When Li on Zn's site next to a vacancy of O in InGaZnO4 (P2/m) (Ga and Zn ordered in rows, charge 0, spin 1/2, on the O site with 3 In and 1 Zn at a mean 2.12 Å, about Cs symmetry, nucleus: In with 5 O at 2.13 to 2.19 Å, with the most spin) is calculated with HSE06 (remark: this charge is never the stable one; the isotropic part lacks core polarization), the isotropic hyperfine coupling constant a$_{iso}$ for ¹¹⁵In is 1338 MHz and the axial hyperfine parameter b for indium-115 (with A∥ = a + 2b) is 36.1 MHz.

We ran RPBE//r²SCAN+rVV10 on the reaction Al(CO)* + CO(g) → Al(CO)2* at a top Al atom (originally bonded to 3 F and 3 O) on surface-fluorinated α-Al$_{2}$O$_{3}$(0001), 10.2 F nm⁻² (after surface restructuring, in a cell of 1.37 nm²) (remark: not checked against measurements; a state may be metastable; the starting site has a lower form; the surface has many rebuilt forms, and lower ones may exist) and found that its reaction energy for uptake of the ligand is 0.39 eV.

When the second transition state in the aqueous cleavage of the Si-H bond of SiH(SiH3)2-H (a cluster model of silicon) by F⁻ (2 further explicit waters, etchant at 1 mol/L, associative path; at this point: Si-H breaks and H transfer) is calculated with ωB97M-V/SMD//B3LYP-D4, the Wiberg bond order (WBO) of the silicon–hydrogen bond to the leaving group is 0.10, the q$_{IAO}$(central Si) is 0.69 e and the intrinsic atomic orbital (IAO) charge of the departing hydrogen is -0.19 e.

We ran rev-vdW-DF2//r²SCAN+rVV10 on the reaction Ru(tmm)(CO)3 → Ru(tmm)(CO)2* + CO (Ru(tmm)(CO)3 = tricarbonyl(trimethylenemethane)ruthenium) at a full inhibitor layer of trimethoxy(propyl)silane (bound by Si(nPr)(OMe)3 + H* → SiC5H13O2* + CH4O; 2.8 per nm²), less one molecule per cell, on amorphous SiO$_{2}$ with 4.1 OH/nm² (1.45 nm² of surface per supercell) (remark: not checked against measurements; one patch of a glass that a learned potential made; the slab has a lower form) and found that its energy change of reaction from isolated reactants to adsorbed products is 0.83 eV.

When ZrO$_{2}$ (polar orthorhombic, No. 29) doped with Y and V on 3.12% and 3.12% of the cation sites respectively (fully relaxed Zr$_{30}$YVO$_{64}$ supercell, one special quasi-random structure) is calculated with r²SCAN+rVV10, the average AIM (Bader) charge of Y is 2.25 e, the average AIM (Bader) charge of Zr is 2.69 e, the average AIM (Bader) charge of V is 2.36 e and the average AIM (Bader) charge of O is -1.33 e.

We ran r²SCAN+rVV10 on the tetragonal P42/nmc phase of HfO$_{2}$ with La (6.25% of cation sites) and Al (6.25% of cation sites), charge-balanced by vacancies on 3.12% of the O sublattice (fully relaxed Hf$_{28}$La$_{2}$Al$_{2}$O$_{62}$ supercell, one special quasi-random structure) (remark: the tetragonal cell is distorted, and is tetragonal only on average) and found that its mean Born dynamical charge of La is 4.25 e, its mean Born dynamical charge of Hf is 5.16 e, its mean Born dynamical charge of Al is 3.09 e and its mean Born dynamical charge of O is -2.57 e.

We ran scalar-relativistic LDA on an isolated system of one neutral zirconium atom and one neutral niobium atom (lowest electronic state found, relative to the separated-atom limit) (remark: not checked against measurements) and found that its E$_{int}$ at R = 0.7 Å is 797.7 eV, its E$_{int}$ at R = 0.8 Å is 491.9 eV, its E$_{int}$ at R = 0.9 Å is 302.6 eV, its E$_{int}$ at R = 1 Å is 185.9 eV, its E$_{int}$ at R = 1.1 Å is 113.2 eV and its E$_{int}$ at R = 1.2 Å is 68.36 eV.

We ran r²SCAN-D4//ωB97X-D3(BJ) on the gas-phase dissociative electron attachment e⁻ + Mo(NtBu)H → Mo(NtBu)⁻ + H (remark: not checked against measurements) and found that its thermochemical onset at 0 K is 2.35 eV.

We ran r²SCAN+rVV10 on a gain peak (mostly the Si-H stretch of SiH2 bonded to Cl and Si; the lower in wavenumber of 2 such) in the infrared difference spectrum (after less before, reacting groups only, field normal to the surface, 20 cm-1 line width) of the step SiH3Cl(g) → SiH2Cl* + H* (at the two atoms of one dimer (bare Si and bare Si)) on clean (2 × 1) Si(001) surface (computational cell 2.4 nm² in area) (remark: the product may have lower forms) and found that its band position (harmonic approximation) is 2191 cm⁻¹.

We ran r²SCAN on Zn at the Σ7 (21-30)[0001] symmetric tilt grain boundary in hcp Ru (substituting for Ru 1.1 Å from the boundary plane, one solute atom per 0.61 nm²) (remark: this method missed its lab check) and found that its E$_{seg}$ vs. substitutional solute in bulk Ru (E$_{seg}$ < 0: segregation favored) is -0.40 eV.

When a free-standing ($\bar{1}$11) slab of monoclinic (P21/c) HfO$_{2}$ with 5 cation layers (HF uptake: 4 per 44 Å² per face) is calculated with r²SCAN+rVV10 (remark: not checked against measurements), the average bond length of surface F bonded to 1 cation is 2.02 Å, the avg. Bader charge of surface F (1-fold cation-coordinated) is -0.75 e, the average metal–fluorine bond distance for surface F bonded to 2 cations is 2.19 Å, the mean Bader charge q$_{B}$ of μ_2-F at the surface is -0.77 e, the average metal–fluorine bond distance for surface F bonded to 3 cations is 2.22 Å and the mean Bader charge q$_{B}$ of μ_3-F at the surface is -0.78 e.

When the reaction O(surface) + Cl2(g) → 2 Cl(surface) + 1/2 O2(g) on initially clean NiO(100) with 5.8 nm⁻² of O replaced, each by 2 Cl (periodic surface cell, 1.38 nm² in area) is calculated with rev-vdW-DF2//r²SCAN+rVV10 (remark: not checked against measurements; a rebuilt layer, which a real surface needn't reach), the coverage-averaged reaction energy, 0 → this coverage is -0.91 eV.